First-principles data

## fcc Cu(100) substrate with a thin melt-and-quench TiN coating, surface cell of 102 Å², layer of 45 atoms/nm², ensemble average over 2 samples
r2SCAN results
remark: a learned potential made the layer
average interfacial Cu-N bond length (added atoms to substrate): 2.12 Å
average interfacial Cu-Ti bond length (added atoms to substrate): 2.87 Å

## fcc Cu(110) with one adsorbed N atom per cell, 108 Å² surface cell
r2SCAN results
average interfacial Cu-N bond length (added atoms to substrate): 1.99 Å

## fcc Cu(110) substrate with a thin melt-and-quench Si<sub>3</sub>N<sub>4</sub> coating, surface cell of 108 Å², layer of 51 atoms/nm², ensemble average over 2 samples
r2SCAN results
remark: a learned potential made the layer
average interfacial Cu-N bond length (added atoms to substrate): 2.06 Å
average interfacial Cu-Si bond length (added atoms to substrate): 2.66 Å